Simulation summary

## orthorhombic LaI2Cl (Cmcm, orthorhombic)
r²SCAN+rVV10 results
crystallographic density Dx: 4.14 g/cc
energy relative to competing phases: 38 meV atom⁻¹
cohesive energy: 4.22 eV per atom

## MgCd4O5 (I-4)
DFT-HSE06 results
magnetization M: 0.0 Bohr magnetons per atom

## monoclinic Ga2Ni3Mg4O10 (C2/m, monoclinic)
DFT-HSE06 results
maximum local moment m_max: 1.68 μB
magnetisation μ0M: 0.00 T
magnetic energy difference ΔE = E_other − EFM (lowest-energy other order): -1.1 meV per magnetic atom

## beta-BiCsS2(100) slab (P2_1/c, monoclinic)
DFT-r2SCAN results
ionization potential (IP): 4.2 eV

## rhombohedral Al10NiNa2O17 (R3m, rhombohedral)
DFT-r2SCAN results
enthalpy of formation: -3.0 eV per atom

## trigonal Ga11TlSb12 (P3m1, trigonal)
r²SCAN+rVV10 results
enthalpy of formation: -0.2 eV per atom

## TaNb2N3 (P-6m2)
DFT-r2SCAN results
magnetization M: 0.0 Bohr magnetons per atom

## Zr2O2SeS (P4/nmm)
r²SCAN+rVV10 results
crystallographic density Dx: 5.88 g/cc
cohesive energy: 6.66 eV per atom

## FeGa3O6 (Ia-3)
r²SCAN+U results
maximum local moment m_max: 4.03 μB
magnetisation μ0M: 0.00 T
magnetic energy difference ΔE = E_other − EFM (lowest-energy other order): -15 meV per magnetic atom

## monoclinic VFeSi2O6 (C2/c, monoclinic)
r²SCAN+U results
magnetization M: 0.0 Bohr magnetons per atom

## orthorhombic Tl2Pd5Ge (Pbam, orthorhombic)
DFT-r2SCAN results
enthalpy of formation: -0.3 eV per atom

## triclinic Al6Ga5Mg2Li11O24 (P1, triclinic)
DFT-r2SCAN results
bulk modulus B: 99 GPa

## orthorhombic Ta3AcO9 (Pnma, orthorhombic)
DFT-r2SCAN results
volume: 12 Å³ per atom

## cubic Ga16Os7Lu6 (Fm-3m, cubic)
DFT-r2SCAN results
crystallographic density Dx: 11.89 g/cc
energy relative to competing phases: 75 meV atom⁻¹
cohesive energy: 4.85 eV per atom
N(EF): 0.42 per eV per atom

## rhombohedral HfSc3N (R-3m, rhombohedral), point defect He_i
DFT-r2SCAN results
interstitial helium binding energy: -1.60 eV
V(host + one He atom) − V(host): 2.8 Å3
Δμ_tot of the cell upon incorporation of a single He atom: -0.42 μB

## orthorhombic Pt5Mn3 (Cmmm, orthorhombic)
DFT-r2SCAN results
bulk modulus B: 200 GPa

## hexagonal Hf3Sc5 (P-6m2, hexagonal)
DFT-PBEsol results
volume: 22 Å³ per atom

## Ti10O19 (C2/m)
DFT-r2SCAN results
shear modulus G: 69 GPa
Young's modulus (Y): 186 GPa

## orthorhombic BeMgCs2As2 (Ibam, orthorhombic)
r²SCAN+rVV10 results
shear modulus G: 20 GPa
Young's modulus (Y): 47 GPa

## MgCdTe2 (P-4m2)
r²SCAN+rVV10 results
volume: 31 Å³ per atom

## trigonal Zr2Sc2LuCsN6 (P-3m1, trigonal)
DFT-r2SCAN results
volume: 18 Å³ per atom

## tetragonal Ti5N4 (I4/m, tetragonal)
DFT-PBEsol results
enthalpy of formation: -1.8 eV per atom

## tetragonal Mg4Sc4La6SrBaGe8H6 (P4mm, tetragonal)
DFT-r2SCAN results
enthalpy of formation: -0.8 eV per atom

## rhombohedral TaBiLi2O6 (R3, rhombohedral)
r²SCAN+rVV10 results
crystallographic density Dx: 7.63 g/cc
energy relative to competing phases: 31 meV atom⁻¹
cohesive energy: 5.26 eV per atom

## monoclinic Pt5Si4(011) slab (P2_1/m, monoclinic)
DFT-r2SCAN results
surface energy per unit area: 1.3 J m⁻²

## orthorhombic V5Sc2O8 (Immm, orthorhombic)
DFT-HSE06 results
computed min. direct gap: 2.64 eV
crystallographic density Dx: 4.90 g/cc
energy relative to competing phases: 70 meV atom⁻¹

## tetragonal SnInCu8Y2(001) slab (P-4m2, tetragonal)
DFT-r2SCAN results
surface energy per unit area: 1.3 J m⁻²

## rhombohedral Ti12Li8B32F (R3m, rhombohedral)
DFT-r2SCAN results
equilibrium crystal shape (ECS) elongation: 1
flatness of the equilibrium crystal habit: 10.41
percentage area of the main crystallographic form in the equilibrium habit: 82 %
average surface energy γ_avg of the Wulff particle: 0.70 J m⁻²
sphericity of the equilibrium crystal shape: 0.44

## orthorhombic SnGeF4 (P2_12_12_1, orthorhombic)
r²SCAN+rVV10 results
magnetization M: 0.0 Bohr magnetons per atom

## cubic Al4Mn (Im-3m, cubic)
DFT-r2SCAN results
bulk modulus B: 81 GPa

## Cs5Ge3 (C2)
DFT-r2SCAN results
volume: 60 Å³ per atom

## tetragonal TaCo2Ge (I4/mmm, tetragonal)
DFT-r2SCAN results
enthalpy of formation: -0.2 eV per atom